Calculated properties

We ran HSE06 on r²SCAN+rVV10 geometries on defect-pyrochlore-structured CaZrO3 (stress-free, space group Fd-3m) (remark: not checked against measurements; the defect-pyrochlore cell is probably only metastable; the defect-pyrochlore cell's phonons weren't tested) and found that its calculated energy band gap is 1.63 eV.

When antipolar orthorhombic (Pbca) ZrO2 with Sr on 6.25% of the cation sites and compensating vacancies on 3.12% of the O sites, with the dopants filling adjacent cation planes in turn, normal to the polar phase's b axis (Zr30Sr2O62 supercell, zero stress) is calculated with r²SCAN (remark: not checked against measurements), the calculated energy band gap (counting any defect levels) is 4.05 eV.

When layered hexagonal (held flat) GaN with Y on 33.3% of the cation sites (clamped to the wurtzite phase's (0001) plane at -2% biaxial strain, one quasi-random Ga32Y16N48 cell) is calculated with HSE06 on r²SCAN+rVV10 geometries (remark: this method missed its lab check), the calculated energy band gap (counting any defect levels) is 2.51 eV.

We ran HSE06 on r²SCAN+rVV10 geometries on polar orthorhombic (Pca21) HfO2 with Ce on 6.25% of the cation sites ((111) film with εxx = εyy = 0% in the film plane, one Hf30Ce2O64 SQS supercell, homogeneous reversal, former spacer layers carrying the polarization afterwards and former polar layers acting as spacers) (remark: another path to the same state is lower) and found that its calculated energy band gap (at the transition state) is 4.18 eV.

We ran HSE06 on r²SCAN+rVV10 geometries on Pca2₁ Hf0.75Zr0.25O2 with an uncompensated oxygen-vacancy concentration of 3.12% of the O sublattice (fully relaxed Hf24Zr8O62 supercell, one special quasi-random structure) (remark: not checked against measurements) and found that its calculated energy band gap (counting any defect levels) is 2.22 eV.

We ran HSE06 on r²SCAN+rVV10 geometries on wurtzite Al0.75Sc0.25N with Y on 8.33% of the cation sites ((0001) film at +1% biaxial strain, one quasi-random Al32Sc12Y4N48 cell) (remark: this method missed its lab check) and found that its calculated energy band gap (counting any defect levels) is 4.36 eV.

We ran HSE06 on r²SCAN+rVV10 geometries on polar orthorhombic (Pca21) Hf0.5Zr0.5O2 with La on 12.5% of the cation sites and Ta on 12.5% of the cation sites (stress-free, one quasi-random Hf12Zr12La4Ta4O64 cell, uniform polarization reversal through the tetragonal structure) (remark: the polar phase is strongly distorted) and found that its calculated energy band gap (at the transition state) is 5.35 eV.

When non-polar orthorhombic (Pbcn) HfO2 with Sn on 3.12% of the cation sites and uncompensated vacancies on 1.56% of the O sites (stress-free, one quasi-random Hf31SnO63 cell) is calculated with HSE06 on r²SCAN+rVV10 geometries (remark: not checked against measurements), the calculated energy band gap (counting any defect levels) is 4.31 eV.

We ran HSE06 on r²SCAN+rVV10 geometries on wurtzite AlN co-doped with Ca (8.33% of cation sites) and Si (8.33% of cation sites) (stress-free, one Al40Ca4Si4N48 SQS, most favourable unconstrained ferroelectric reversal path identified in a cell of 48 f.u.) and found that its calculated energy band gap (at the transition state) is 4.19 eV.

We ran HSE on wurtzite AlN containing 4.17 at.% erbium relative to total cations (fully relaxed Al46Er2N48 supercell, one special quasi-random structure) (remark: this method missed its lab check; 4f levels left out) and found that its calculated energy band gap (counting any defect levels) is 5.42 eV.

We ran r²SCAN on Ca-Zr codoped zincblende Al0.75Sc0.25N with 2.08% and 2.08% of the cations replaced, respectively (fully relaxed Al34Sc12ZrCaN48 supercell, one special quasi-random structure) (remark: the same calculation in HSE06 missed its lab check) and found that its calculated energy band gap (counting any defect levels) is 2.71 eV.

When polar orthorhombic (Pca21) ZrO2 with Ce on 6.25% of the cation sites ((001)-oriented film at -2% epitaxial strain, biaxial, one Zr30Ce2O64 special quasirandom structure, uniform switching through the Pbcm phase, oxygen ions passing through the cation planes) is calculated with HSE06 on r²SCAN+rVV10 geometries, the calculated energy band gap (at the transition state) is 3.99 eV.

We ran HSE on polar orthorhombic (Pca21) ZrO2 with Nb on 6.25% of the cation sites and N on 3.12% of the anion sites (stress-free, one quasi-random Zr30Nb2O62N2 cell) (remark: not checked against measurements) and found that its calculated energy band gap (counting any defect levels) is 4.61 eV.

When polar orthorhombic (Pca21) HfO2 with La on 6.25% of the cation sites and compensating vacancies on 1.56% of the O sites, with the dopants filling adjacent cation planes in turn, normal to the polar phase's c axis (stress-free, Hf30La2O63 cell, uniform polarization reversal with the polar and spacer layers swapping roles) is calculated with HSE06 on r²SCAN+rVV10 geometries, the calculated energy band gap (at the transition state) is 5.10 eV.

We ran HSE06 on r²SCAN+rVV10 geometries on vacancy-containing HfO2, antipolar o-phase (Pbca), 3.12% of O lattice sites unoccupied without compensation (Hf32O62 supercell in its lowest-energy orientation, clamped to the 0% biaxially strained (001) plane of the polar phase) (remark: not checked against measurements) and found that its calculated energy band gap (counting any defect levels) is 2.25 eV.

We ran DFT-LDA on SrHfO3 (perovskite, 8 f.u. cell, 4 Ca in place of Sr) (one quasi-random cell, stress-free, space group Pm) (remark: not checked against measurements) and found that its calculated energy band gap is 4.27 eV.

We ran DD-PBE0 on r²SCAN+rVV10 geometries on La/Al co-doped CaTiO3 perovskite (6 La replacing Ca and 6 Al replacing Ti per 8 f.u.) (one quasi-random cell, stress-free, space group Amm2) (remark: not checked against measurements) and found that its calculated energy band gap is 4.66 eV.

We ran DD-PBE0 on r²SCAN+rVV10 geometries on a rutile TiO2 supercell (8 formula units) with 1 Ga and 1 P substituting for Ti atoms (space group Cm, lowest-energy configuration sampled, fully relaxed at zero pressure) (remark: not checked against measurements; functionals give different space groups) and found that its calculated energy band gap is 3.46 eV.

We ran DD-PBE0 on r²SCAN+rVV10 geometries on Al-doped rutile TiO2 with 1 Al replacing Ti and 1 interstitial H per 8 formula units (most stable configuration found, (101)-oriented film pseudomorphic on RuO2, P1 symmetry) (remark: not checked against measurements; for one orientation of the dopants) and found that its calculated energy band gap is 3.55 eV.

We ran HSE06 on r²SCAN+rVV10 geometries on polar orthorhombic (Pca21) Hf0.5Zr0.5O2 with Fe on 12.5% of the cation sites and compensating vacancies on 3.12% of the O sites (stress-free, one quasi-random Hf14Zr14Fe4O62 cell, uniform polarization reversal with oxygen crossing the cation planes, through Pbcm) (remark: includes an atom's hop to another site; an electronic state is unsure) and found that its calculated energy band gap (at the transition state) is 3.58 eV.

When Y-doped, O-deficient tetragonal Hf0.5Zr0.5O2 (P42/nmc) with Y on 12.5% of cation sites and compensating vacancies on 3.12% of O sites (in-plane cell vectors of the polar phase's (111) plane scaled by +2% biaxial strain, own orientation of lowest energy, one special quasi-random Hf14Zr14Y4O62 cell) is calculated with r²SCAN+rVV10 (remark: not checked against measurements; the tetragonal cell is distorted, and is tetragonal only on average), the calculated energy band gap (counting any defect levels) is 4.30 eV.

When polar orthorhombic (Pca21) HfO2 with La on 6.25% of the cation sites, Y on 6.25% of the cation sites and compensating vacancies on 3.12% of the O sites (stress-free, one quasi-random Hf28La2Y2O62 cell, lowest unconstrained path found for polarization reversal in 32 formula units) is calculated with HSE06 on r²SCAN+rVV10 geometries, the calculated energy band gap (at the transition state) is 5.54 eV.

When BaTiO3 (perovskite) (+2% biaxially strained (110) film, Cm structure) is calculated with HSE06 on r²SCAN+rVV10 geometries (remark: not checked against measurements), the calculated energy band gap is 4.02 eV.

We ran GGA-PBEsol on wz-AlN ((0001)-oriented film, -3% biaxial strain) (remark: the same calculation in HSE06 missed its lab check) and found that its calculated energy band gap is 4.49 eV.